## monoclinic TaOCl2Br (C2/m), neutral v_Br, 30-atom simulation cell, with respect to the elemental phases
r2SCAN+rVV10 results
E_f: 2.69 eV

## trigonal VTaC2 (P3), neutral C_i, 36-atom simulation cell, with respect to the elemental phases
optB88-vdW results
remark: doubtful: it includes the strain energy of another functional's geometry
E_f: -0.02 eV

## trigonal K3Ta2PbO9 (P-3m1), neutral v_K (site 1 of 2), 30-atom simulation cell, with respect to the elemental phases
PBEsol results
E_f: 4.85 eV

## Na2CdSnBr6 (R3), neutral Br interstitial, 30-atom cell, from the pure elements
HSE06 results
E_f: 0.60 eV

## tetragonal TiTaNbRu3 (P4mm), neutral Ta_Ru (next to 4 Nb, 5 Ru and 4 Ta), 24-atom simulation cell, with respect to the elemental phases
HSE06 results
remark: doubtful: it includes the strain energy of another functional's geometry
E_f: 0.56 eV

## tetragonal La7Bi2SbN2 (I4/mmm), neutral v_La (site 1 of 3), 24-atom simulation cell, with respect to the elemental phases
r2SCAN+D4 results
E_f: 0.42 eV

## orthorhombic CuCoNiS4 (Imma), neutral Cu_Ni, 28-atom simulation cell, with respect to the elemental phases
r2SCAN+rVV10 results
E_f: 1.35 eV

## rhombohedral Pb3CdSe3Te (R3m), neutral Te_Se (site 1 of 3), 32-atom simulation cell, with respect to the elemental phases
HSE06 results
remark: doubtful: it includes the strain energy of another functional's geometry
E_f: 0.37 eV

## hexagonal Ta2RuAl3 (P6_3/mmc), neutral v_Ru, 36-atom simulation cell, with respect to the elemental phases
LDA results
remark: doubtful: it includes the strain energy of another functional's geometry
E_f: 2.61 eV

## tetragonal Rh4Ni (I4/mmm), neutral C_i, Rh-rich case, periodic cell with 25 atoms
r2SCAN results
E_f: 0.67 eV

## monoclinic Fe3Al4 (C2/m), neutral v_Fe (next to 7 Al and 5 Fe), Al-rich case, periodic cell with 42 atoms
r2SCAN results
remark: doubtful: it includes the strain energy of another functional's geometry
E_f: 1.02 eV

## CoS2 (Pa-3), neutral S vacancy, 24-atom cell, Co-rich
LDA results
remark: doubtful: it includes the strain energy of another functional's geometry
E_f: 1.62 eV